Computed values

a mean-field microkinetic model on RPBE//rev-vdW-DF2 (worse than guessing on published processes) gives thermal ALD of PtSi on Si-terminated PtSi(011) (axes b < a < c) from Pt(CH3)2(cod), then Si2H6 (doses: 10 Pa for 2 s then 100 Pa for 10 s, with 5 s purges, cod: 1,5-cyclooctadiene) (remark: this model missed its lab check; growth from the precursor alone may be false; the model has no sink for the precursor's carbon, so any that stays limits growth; saturation is unsure, as dense layers rebuild the surface; no growth of PtSi; that may be false, as this functional puts deposition too far uphill; not yet steady) a net growth per cycle of platinum at a deposition temperature of 200 °C of 0.00 atoms/nm² and a net growth per cycle of silicon at a deposition temperature of 200 °C of 0.00 atoms/nm². a mean-field microkinetic model on r2SCAN+rVV10//rev-vdW-DF2 (worse than guessing on published processes) gives thermal ALD of Pt on Pt(111) using Pt(acac)2 and O3 (doses: 10 Pa for 2 s then 100 Pa for 10 s, with 5 s purges, acac: acetylacetonate) (remark: this model missed its lab check; the model has no sink for the precursor's carbon, so any that stays limits growth; saturation is unsure, as dense layers rebuild the surface; no growth of Pt, with solid C favoured; that may be false, as this functional puts deposition too far uphill) a net growth per cycle of platinum at a deposition temperature of 100 °C of 0.00 atoms/nm².